TlNi$_2$S$_2$ (I4/mmm)
functional: LAK
N(E) within ~0.4 eV of E$_F$: 0.900 states/eV per atom

rhombohedral bismuth selenide, nanosheet, N = 2 layers
functional: PBE+D3
VBM depth below vacuum: 5.56 eV

CaF2-type nickel disilicide, (1 1 0) face, 13.5 Å thin film
functional: DFT (PBE)
computed energy band gap: 0.00 eV

Heusler MnNi2Sb (Fm-3m)
functional: DFT (PBEsol)
N(E) within ~0.4 eV of E$_F$: 0.576 states/eV per atom
spin polarization ratio near the Fermi energy: -10.16 %
largest atomic spin magnetic moment: 3.449 μ_B

AlGaIn2Sb4 (Pmm2, no. 25), neutral antimony vacancy (V(Sb)) (next to 2 Al and 2 In), vs. pure elements, 32 atoms/cell
functional: PET-OMat-S (machine-learned potential)
ΔE$_f$: 2.35 eV

InGaN2 (Pmn21), (100) surface, 6.7 Å film
functional: RPBE
remark: doubtful: it includes the strain energy of another functional's geometry
surface energy per unit area: 1.17 J/m²

GeBi2Te4 (R-3m), sheet, 1 layer
functional: vdW-DF-C09
EA: 4.17 eV

MoW$_2$S$_4$Se$_2$ (Cm), nanosheet, N = 2 layers
functional: PBE+D3(BJ)
average nearest-neighbor distance: 2.432 angstrom
distance between the outermost atomic planes: 9.479 angstrom
average layer spacing d$_{avg}$: 6.167 angstrom

Pb$_6$S$_5$Te (P2/m)
functional: DFT (PBE)
lattice constant a: 7.470 angstrom
lattice parameter b: 4.315 angstrom
cell length c: 10.58 angstrom
density: 7.457 g/cc
average nearest-neighbor distance: 3.016 angstrom
average bond length from Te to its 6 closest atoms: 3.182 angstrom

MnCdS$_2$ (Pmn2$_1$), (1 0 0) face, 6.1 Å thin film
functional: DFT (PBEsol)
largest atomic spin magnetic moment: 4.221 μ_B

hafnium oxide (P4$_2$/nmc)
functional: r2SCAN meta-GGA
remark: doubtful
hole eff. mass (directional harmonic avg.): 1.181 m_0

LiBC$_5$ (Amm2), (0 1 0) face, 7.6 Å thin film
functional: DFT (PBE)
VBM depth below vacuum: 5.27 eV

LuMg$_3$ (Pm$\bar{3}$m), (1 1 1) face, 13.0 Å thin film
functional: DFT-LDA
computed energy band gap: 0.00 eV

carbon (Fd$\bar{3}$m), (1 1 1) face, 12.4 Å layer with hydrogen surface passivation
functional: r2SCAN meta-GGA
EA: 0.43 eV

VTi$_5$C$_6$ (C2/m), (0 1 0) face, 4.5 Å thin film
functional: DFT (PBE)
remark: doubtful: it includes the strain energy of another functional's geometry
surface energy per unit area: 3.71 J/m²

CaHgP (P-62m)
functional: DFT (PBE)
ΔH$_f$: -0.55 eV per atom

TaBaO$_3$ (Pm$\bar{3}$m), V$_\text{Ba}$[0], supercell of 35 atoms
functional: r2SCAN meta-GGA
N(E) within ~0.4 eV of E$_F$: 0.209 states/eV per atom

Al3GaO6 (Cm)
functional: r2SCAN meta-GGA
lattice constant a: 11.95 angstrom
lattice parameter b: 2.948 angstrom
cell length c: 5.664 angstrom

WP (P-6m2), neutral P-on-W antisite, 36-atom cell
functional: DFT (PBEsol)
mean outward displacement of first-shell atoms from the defect site: -0.011 angstrom
largest displacement magnitude among host-lattice atoms: 0.066 angstrom

MgZnO2 (R-3m)
functional: HSE06@PBE
computed max. energy gap near E$_F$: 4.146 eV
computed HOMO-LUMO gap: 4.146 eV
lab value: Mg0.5Zn0.5O (alloy): band gap = 4.5 eV (film)

SnSSe (P3m1), nanosheet, N = 2 layers
functional: HSE06 hybrid DFT
EA: 4.90 eV

LaTiTaO6 (P312), (11-20) surface, 7.9 Å film
functional: DFT (PBE)
EA: 3.82 eV

CdZnO2 (R3m), (11-20) surface, 3.4 Å film
functional: DFT (PBE)
EA: 3.95 eV

BiSb$_3$Se$_2$Te$_4$ (Cm)
functional: PET-OMat-S (machine-learned potential)
ΔH$_f$: -0.20 eV per atom